Calculated properties

Au₄Cu₂La₃ (C2/m, #12) by r2SCAN -> density of states at the Fermi level with spin-orbit coupling 0.65 per eV per atom
Ag₃AuPt₂ (P-3m1, #164) by r2SCAN -> density of states at the Fermi level with spin-orbit coupling 0.36 per eV per atom
MgAu8In2 (C2/m) by r2SCAN -> density of states at the Fermi level with spin-orbit coupling 0.25 per eV per atom
AlBaSn (P-6m2, #187) by r2SCAN -> density of states at the Fermi level with spin-orbit coupling 0.45 per eV per atom
RhPt3Zn4 (P4/mmm) by r2SCAN -> density of states at the Fermi level with spin-orbit coupling 0.19 per eV per atom, E_coh with spin-orbit coupling 3.89 eV per atom
Rb2U2VS6 (C2/m) by r²SCAN+rVV10 -> density of states at the Fermi level with spin-orbit coupling 0.20 per eV per atom
MoSeTe₃W (P3m1, #156) by r²SCAN+rVV10 -> density of states at the Fermi level with spin-orbit coupling 0.018 per eV per atom
AgRbTe₃V (P2₁/m, #11) by r²SCAN+rVV10 -> density of states at the Fermi level with spin-orbit coupling 0.35 per eV per atom
Dy₄Sb₃ (I-43d, #220) by r²SCAN+rVV10 -> density of states at the Fermi level with spin-orbit coupling 0.93 per eV per atom
Fe3NiPt2 (C2/m) by r2SCAN -> density of states at the Fermi level with spin-orbit coupling 0.55 per eV per atom, E_coh with spin-orbit coupling 4.97 eV per atom
Pt6AuB3 (P1) by r2SCAN -> density of states at the Fermi level with spin-orbit coupling 0.36 per eV per atom
ISeZr (Pmmn, #59) by r²SCAN+rVV10 -> density of states at the Fermi level with spin-orbit coupling 0.38 per eV per atom
Ba₂Sb (Cmcm, #63) by r²SCAN+rVV10 -> density of states at the Fermi level with spin-orbit coupling 0.28 per eV per atom
Ba2CuAu (Pmc21) by r2SCAN -> density of states at the Fermi level with spin-orbit coupling 0.62 per eV per atom
CsAmSe2 (P63/mmc) by r²SCAN+rVV10 -> density of states at the Fermi level with spin-orbit coupling 0.68 per eV per atom
Cs3ThNp2Se6 (C2/m) by r²SCAN+rVV10 -> density of states at the Fermi level with spin-orbit coupling 0.36 per eV per atom